{"compound": "ferroelectric orthorhombic hafnia", "system": "Ta_Hf–La_Hf center, charge -3, spin 1/2, about C1 symmetry", "method": "r2SCAN on HSE06 geometries", "remark": "the electron may be partly the host's own", "total net spin on hafnium atoms [electrons]": 0.20, "total net spin on lanthanum atoms [electrons]": 0.00, "total net spin on oxygen atoms [electrons]": 0.28, "total net spin on tantalum atoms [electrons]": 0.53}